Simulation summary

Q: What does r²SCAN give for MgFeIr4Ga2 (P4/mmm, #123)?
A: The Ir-site Vzz is -1.05 ×10²¹ V/m², the Ir quadrupolar asymmetry parameter ηQ is 0.65, the magnitude of the Ir quadrupole coupling constant is 20.7 MHz and the highest Ir NQR frequency is 11.0 MHz.

Q: What does r2SCAN+U give for RaNiOsO6 (P312, #149)?
A: The Os-site Vzz is -3.61 ×10²¹ V/m², the Os quadrupolar asymmetry parameter ηQ is 0.02, the magnitude of the Os quadrupole coupling constant is 75.1 MHz and the highest Os NQR frequency is 37.5 MHz.

Task: estimate the r²SCAN result for Ba2PtAu3In4 (P-4m2, #115).
Answer: Pt-site Vzz 15.6 ×10²¹ V/m² and Pt quadrupolar asymmetry parameter ηQ 0.00

Task: estimate the r²SCAN result for CuAu2Zn8 (C2/m).
Answer: Au-site Vzz 9.05 ×10²¹ V/m² and Au quadrupolar asymmetry parameter ηQ 0.54

Q: What does r²SCAN give for U4Os7Ge6 (Im-3m, #229)?
A: The Ge-site Vzz is 0.15 ×10²¹ V/m², the magnitude of the Ge quadrupole coupling constant is 0.691 MHz and the highest Ge NQR frequency is 0.115 MHz.

Q: What does r²SCAN give for Ba4Sr2Pd (C2/m, #12)?
A: The Sr-site Vzz is -3.57 ×10²¹ V/m², the Sr quadrupolar asymmetry parameter ηQ is 0.22, the magnitude of the Sr quadrupole coupling constant is 26.3 MHz, the highest Sr NQR frequency is 4.37 MHz, the Pd-site Vzz is -3.35 ×10²¹ V/m² and the Pd quadrupolar asymmetry parameter ηQ is 0.66.

Q: What does r²SCAN give for Rh2PtSn4 (R-3m, #166)?
A: The Pt-site Vzz is -25.6 ×10²¹ V/m² and the Pt quadrupolar asymmetry parameter ηQ is 0.00.

Task: estimate the r2SCAN+rVV10 result for HgBr2 (P-3m1, #164).
Answer: Hg-site Vzz 1.39 ×10²¹ V/m², Hg quadrupolar asymmetry parameter ηQ 0.00, magnitude of the Hg quadrupole coupling constant 13.0 MHz and highest Hg NQR frequency 6.52 MHz

Q: What does r2SCAN+rVV10 give for AuSb4 (P21/c)?
A: The Au-site Vzz is 10.2 ×10²¹ V/m², the Au quadrupolar asymmetry parameter ηQ is 0.84, the magnitude of the Au quadrupole coupling constant is 136 MHz and the highest Au NQR frequency is 75.3 MHz.

Task: estimate the r2SCAN+rVV10 result for Ba8SrAu6 (R-3, #148).
Answer: Au-site Vzz -4.68 ×10²¹ V/m² and Au quadrupolar asymmetry parameter ηQ 0.16

Task: estimate the r²SCAN result for Ti5AuGa2 (I4/mcm, #140).
Answer: Au-site Vzz 6.59 ×10²¹ V/m², Au quadrupolar asymmetry parameter ηQ 0.37, magnitude of the Au quadrupole coupling constant 87.1 MHz and highest Au NQR frequency 44.5 MHz

Q: What does r²SCAN give for AuScSnSeS2 (Cmcm)?
A: The Au-site Vzz is -41.1 ×10²¹ V/m², the Au quadrupolar asymmetry parameter ηQ is 0.04, the magnitude of the Au quadrupole coupling constant is 543 MHz and the highest Au NQR frequency is 272 MHz.

Task: estimate the r2SCAN+rVV10 result for Sr8Au2N (C2/m, #12).
Answer: Au-site Vzz 15.5 ×10²¹ V/m², Au quadrupolar asymmetry parameter ηQ 0.26, magnitude of the Au quadrupole coupling constant 205 MHz and highest Au NQR frequency 104 MHz

Task: estimate the r²SCAN result for V5Cr4Ir (P4/mmm, #123).
Answer: Ir-site Vzz -11.1 ×10²¹ V/m², Ir quadrupolar asymmetry parameter ηQ 0.00, magnitude of the Ir quadrupole coupling constant 219 MHz and highest Ir NQR frequency 109 MHz

Q: What does r²SCAN give for Ba2PdPt (P21/m, #11)?
A: The Pt-site Vzz is 19.1 ×10²¹ V/m² and the Pt quadrupolar asymmetry parameter ηQ is 0.43.

Task: estimate the r²SCAN result for La8Au2Si (C2/m, #12).
Answer: Au-site Vzz 15.0 ×10²¹ V/m², Au quadrupolar asymmetry parameter ηQ 0.66, magnitude of the Au quadrupole coupling constant 199 MHz, highest Au NQR frequency 106 MHz and Si quadrupolar asymmetry parameter ηQ 0.20

Task: estimate the r²SCAN result for BaPtIn2Sn (I4mm, #107).
Answer: Pt-site Vzz -4.06 ×10²¹ V/m² and Pt quadrupolar asymmetry parameter ηQ 0.00

Q: What does r2SCAN+rVV10 give for ordered Mg0.75Hg0.25Cl2 (R-3m, #166)?
A: The Hg-site Vzz is 5.41 ×10²¹ V/m² and the Hg quadrupolar asymmetry parameter ηQ is 0.01.

Task: estimate the r²SCAN result for Ba4AgIn3 (P4/mmm, #123).
Answer: Ag-site Vzz -2.84 ×10²¹ V/m² and Ag quadrupolar asymmetry parameter ηQ 0.00

Task: estimate the r²SCAN result for CaBiOsO6 (P-31c).
Answer: Os-site Vzz 14.1 ×10²¹ V/m², Os quadrupolar asymmetry parameter ηQ 0.00, magnitude of the Os quadrupole coupling constant 294 MHz and highest Os NQR frequency 147 MHz

Q: What does r²SCAN give for NiIrSn2 (Pnnm, #58)?
A: The Ir-site Vzz is -23.2 ×10²¹ V/m² and the Ir quadrupolar asymmetry parameter ηQ is 0.62.

Task: estimate the r²SCAN result for Tl2CaIrO6 (P21/c).
Answer: Ir-site Vzz -21.1 ×10²¹ V/m², Ir quadrupolar asymmetry parameter ηQ 0.30, magnitude of the Ir quadrupole coupling constant 416 MHz and highest Ir NQR frequency 211 MHz

Task: estimate the r²SCAN result for Ba4Pt3 (I-43d, #220).
Answer: Pt-site Vzz -9.54 ×10²¹ V/m² and Pt quadrupolar asymmetry parameter ηQ 0.00

Q: What does r²SCAN give for Nb14IrPd (Cmmm, #65)?
A: The Ir-site Vzz is 24.8 ×10²¹ V/m², the Ir quadrupolar asymmetry parameter ηQ is 0.27, the magnitude of the Ir quadrupole coupling constant is 489 MHz and the highest Ir NQR frequency is 247 MHz.